When the dissociation step *Ir(C2H5)Cl2 → *IrCl2 + *C2H5 on the (111) facet of Ir is calculated with harmonic transition-state theory on optB88-vdW//rev-vdW-DF2 (remark: the same calculation in rev-vdW-DF2 missed its lab check on barriers; only an estimate, as no saddle converged), the log10 of the forward rate constant in s⁻¹ at 200 °C is 8.7, the log10 of the forward rate constant in s⁻¹ at 300 °C is 9.4 and the log10 of the forward rate constant in s⁻¹ at 400 °C is 9.8.
We ran harmonic transition-state theory on optB88-vdW//rev-vdW-DF2 on the bond-breaking step that turns adsorbed AlH(CH$_3$)$_2$Cl into adsorbed Al(CH$_3$)$_2$Cl plus hydrogen adatom on Al/Ir-terminated IrAl(110) (remark: the same calculation in rev-vdW-DF2 missed its lab check on barriers; a bond is so stretched that an adsorbate may be little more than its pieces) and found that its log10 of the forward rate constant in s⁻¹ at 200 °C is 12.2, its log10 of the forward rate constant in s⁻¹ at 300 °C is 12.4 and its log10 of the forward rate constant in s⁻¹ at 400 °C is 12.6.